{"formula": "Hf2BTe", "sg": "R-3m, rhombohedral", "case": "neutral missing B atom, pure-element reservoirs, 28-atom supercell", "xc": "MS-PBEl", "remark": "doubtful: it includes the strain energy of another functional's geometry", "defect formation enthalpy ΔH_f [eV]": 2.30}
{"formula": "BaSr2Ca3", "sg": "P4/mmm, tetragonal", "xc": "GGA-PBEsol", "D(E) averaged from about 0.4 eV below to about 0.4 eV above E_F [states/eV per atom]": 1.438}
{"formula": "SmPt2Ge2", "sg": "P4/nmm, tetragonal", "xc": "r²SCAN", "volume per atom [Å3/atom]": 19.1}
{"formula": "Ca3InO", "sg": "Pm-3m", "case": "Cd substituting for Ca, 1 in 21", "xc": "SevenNet-0 (machine-learned potential)", "substitution energy [eV]": 1.16}
{"formula": "1T-vanadium disulfide", "sg": "P-3m1, trigonal", "xc": "HSE06+D3(BJ)", "D(E) averaged from about 0.4 eV below to about 0.4 eV above E_F [states/eV per atom]": 0.056, "spin polarization around the Fermi energy [%]": 42.47, "maximum local spin moment [μ_B]": 1.137}
{"formula": "Sc3AlO6", "sg": "R-3", "case": "S substituting for O (site 2 of 2), 1 in 24", "xc": "GGA-PBEsol", "calculated widest gap in the density of states around E_F [eV]": 3.604, "calculated E_LUMO − E_HOMO [eV]": 3.604}
{"formula": "zinc tetracyanoborate", "sg": "P-3m1, trigonal", "case": "freestanding sheet, 2-layer", "xc": "r2SCAN+D3(BJ)", "valence band maximum below the vacuum level [eV]": 10.11}
{"formula": "Sr2Te3Se3", "sg": "Cm, monoclinic", "xc": "GGA-PBEsol", "remark": "doubtful", "average high-frequency dielectric constant": 16.53, "direction-averaged n(0)": 4.066}